With r²SCAN, we obtain for ζ-V4C3 (spin-orbit: if heavy) a phonon-limited resistivity at 300 K along the best direction in r2SCAN, with any correction for spin-orbit coupling of 28.08 μΩ cm, a ratio of the highest to the lowest resistivity by direction in r2SCAN, with any correction for spin-orbit coupling of 1.89, a phonon-limited resistivity at 77 K by Ziman's formula in r2SCAN, with any correction for spin-orbit coupling of 1.82 μΩ cm, a rise of the phonon-limited resistivity with temperature at 300 K of 0.464 % per K, a Drude lifetime of the electrons at 300 K in r2SCAN, with any correction for spin-orbit coupling of 14.1 fs and a plasma energy in r2SCAN, with any correction for spin-orbit coupling of 3.22 eV.